Within HSE06, the (101) surface plane of intermetallic Sc₅AuAl₄ [P4/mmm] (9.9 Å thick layer) is found to have a vacuum work function of 3.58 eV. Within WC, the (001) surface plane of Zr₂CoSi₂ (zirconium cobalt silicide) [C2/m] (8.2 Å thick layer) is found to have a vacuum work function of 3.06 eV. The (001) surface plane of intermetallic Ti₅WRu₆ [Immm] (6.5 Å thick layer) was studied in PBEsol, where its vacuum work function equals 4.59 eV. Within LDA, the (001) surface plane of intermetallic CrIr₄ [I4/m] (9.4 Å thick layer) is found to have a vacuum work function of 5.24 eV.